Formula  Symmetry  Case  Theory  Remark  Result  experiment
MgZr₆Al  P4/mmm  In(Mg) defect, on 1 of 4 sublattice sites  PBEsol  -  substitution energy -1.3 eV  -
L12 CrPt₃  -  -  r2SCAN+rVV10  -  density of states within about 0.4 eV of the Fermi level 1.080 states/eV per atom; spin polarisation near the Fermi level 50.89 %; largest spin moment on one atom 3.106 μB  ordered moment = 2.22 μB (for Cr, 300 K, ordered alloy)
Ag₂GeTe₃  Cc  Si(Ge) defect, on 1 of 6 sublattice sites  r2SCAN  -  lattice constant a 7.600 Å; lattice constant b 13.54 Å; lattice constant c 7.602 Å; mean distance from the doped site to its 4 nearest neighbours 2.556 Å; change in volume per atom -0.531 %  -
Al₂CO (aluminum monoxycarbide)  I4̄2d  (110) slab, film 4.7 angstroms in thickness  HSE06  -  mean distance to the nearest neighbour 1.830 Å; distance between the film's outermost nuclei 3.481 Å; shortest distance between two atoms 1.751 Å  -
SrRhO₆At  P312  -  PBE0  -  theoretical gap between filled and empty levels 2.222 eV  -
VCo₂NiSi₅  P3m1  -  r2SCAN  -  lattice constant a 3.764 Å; lattice constant c 9.413 Å  -
Ca₂Pd₆As₃ (101̄0)  P6̄2m  film 6.3 angstroms in thickness  HSE06  -  theoretical band gap 0.0 eV  -
LaZn₂As₂  -  film with its surfaces parallel to the (101̄1) planes, thickness: approx. 10 Å, indexing: ordered cell, substitution: Ga for outermost Zn  WC  -  theoretical band gap 0.0 eV  -
Ta₃Cu₂Al₃ (112̄0)  P3m1  film 6.5 angstroms in thickness  PBEsol  -  work function 4.4 eV  -
ZrTaSe₄  P3̄m1  S(Se) defect (next to 3 Ta), on 1 of 16 sublattice sites  rVV10  -  density of states within about 0.4 eV of the Fermi level 0.401 states/eV per atom  -
FrMnBr₃ (101̄0)  P6₃/mmc  film 19.8 angstroms in thickness  HSE06  not the ground state  ionization energy 5.9 eV  -
WMo₃Se₂Te₆  Cm  neutral Se(Te) defect (site 4 of 6), 24-site supercell, all Δμ = 0 relative to the elemental phases  BEEF-vdW  doubtful: it includes the strain energy of another functional's geometry  formation energy -0.6 eV  -
BaGeP2  I-42d  -  MACE-MPA-0 (machine-learned potential)  -  elastic constant C44 15.68 GPa; Poisson's ratio (Hill average) 0.330; longitudinal speed of sound in a polycrystal 4.271 km/s; transverse speed of sound in a polycrystal 2.152 km/s; elastic Debye temperature 240.7 K  -
Sr₅Pb₃F  Fmmm  As(Pb) defect (9-fold site), on 1 of 12 sublattice sites  r2SCAN  -  density of states within about 0.4 eV of the Fermi level 0.503 states/eV per atom  -
D022 VPd3  I4/mmm  -  HSE06  -  density of states within about 0.4 eV of the Fermi level 0.404 states/eV per atom; spin polarisation near the Fermi level 13.04 %; largest spin moment on one atom 1.301 μB  -
Cd₃Zn₄Te₇  R3m  -  PBEsol  -  shear modulus (Hill average) 18.49 GPa; Young's modulus (Hill average) 48.85 GPa; elastic constant C11 72.74 GPa; elastic constant C12 31.72 GPa  -
NbMoSSe₃  Pmm2  neutral Mo(Nb) defect (next to 6 Se), calculated in a cell of 24 atoms  MGGAC  -  density of states within about 0.4 eV of the Fermi level 0.399 states/eV per atom  -
Na₄CdAs₂  R3̄m  -  HSE06  -  theoretical widest gap near the Fermi level 1.050 eV; theoretical gap between filled and empty levels 1.050 eV  -
RbZnP (112̄0)  P6₃/mmc  film 10.1 angstroms in thickness  HISS  -  electron affinity 2.0 eV  -
ZrZnInAl  Pmmm  Mg(In) defect, on 1 of 8 sublattice sites  r2SCAN  -  lattice constant a 4.127 Å; lattice constant b 4.165 Å; lattice constant c 4.258 Å; mean distance from the doped site to its 12 nearest neighbours 2.928 Å; change in volume per atom -0.212 %  -
Cd2ZnHg5S2Te6  Cm  -  r2SCAN  -  formation energy -0.3 eV/atom  -
InGa₃Se₄  Pm3̄m  -  r2SCAN  -  bulk modulus 62 GPa  -
TaW₂Mo  F4̄3m  neutral Mo(W) defect (next to 4 Mo and 4 W), 32-site supercell, all Δμ = 0 relative to the elemental phases  HSE06  doubtful: it includes the strain energy of another functional's geometry  formation energy 0.1 eV  -
Cr2Ni9Sn  P4/mmm  neutral Sn-on-Ni antisite (site 1 of 4), 48-atom cell  r2SCAN  -  mean outward shift of the defect site's first shell of neighbours 0.058 Å; largest shift of a host atom 0.167 Å  -
CuIn₂  Fm3̄m  -  HSE06  -  theoretical band gap 0.0 eV  -
LaY₄Al₅ (110)  P4/mmm  film 10.2 angstroms in thickness  PBEsol  -  density of states within about 0.2 eV of the Fermi level 0.568 states/eV per atom  -
TaCo₄Al₃  I4/mmm  Ga(Al) defect (site 2 of 2), on 1 of 12 sublattice sites  LDA  doubtful: it includes the strain energy of another functional's geometry  substitution energy 0.5 eV  -
TiMoNi₄Si₉  Cm  neutral Niᵢ defect, calculated in a cell of 45 atoms  PBEsol  -  density of states within about 0.4 eV of the Fermi level 0.378 states/eV per atom  -
Pt₂Co₂SiGe  P4mm  -  TASK  -  density of states within about 0.4 eV of the Fermi level 0.602 states/eV per atom; spin polarisation near the Fermi level -76.60 %; largest spin moment on one atom 1.055 μB  -
MgPb6S7  C2/m  (001) surface, 9.1 Å film  LDA  doubtful: it includes the strain energy of another functional's geometry  surface energy 0.4 J/m2  -
Ti₃Ru (110)  Fm3̄m  film 6.6 angstroms in thickness  PBEsol  -  work function 4.3 eV  -
Hg₅S₂Se₂Te  I4̄m2  -  PET-MAD-S 1.6 (machine-learned potential)  -  shear modulus (Hill average) 13.25 GPa; Young's modulus (Hill average) 36.34 GPa; elastic constant C11 71.89 GPa; elastic constant C12 27.81 GPa; elastic constant C13 42.04 GPa; elastic constant C33 54.82 GPa  -